A gain peak (mostly the C-H stretch of CH bonded to two C; the higher in wavenumber of 2 such) in the infrared difference spectrum (after less before, reacting groups only, field normal to the surface, 20 cm-1 line width) of the step OH* + aniline → NHPh* + H2O on hydroxylated monoclinic HfO2(-111), with 2.3 terminal OH and 2.3 bridging OH per nm² (1.3 nm² cell) was studied in r²SCAN+rVV10 (remark: such values missed their lab check in r2SCAN+rVV10; the product may have lower forms), where its harmonic vibrational frequency equals 3182 1/cm.
Within r²SCAN+rVV10, the band of the umbrella of GeH3 bonded to Ge (2 modes per cell) at the reacting site after the step Ge2H6(g) → GeH3* + GeH3* (at neighbouring atoms of two dimers in one row (bare Ge and bare Ge)) on Si(001)-2×1 with adsorbed H on all spectator sites (simulation cell of 2.4 nm²) (remark: the product may have lower forms) is found to have a harmonic vibrational frequency (intensity-weighted average) of 778 1/cm and a harmonic frequency ω of the deuterated analog (D for H) of 558 1/cm.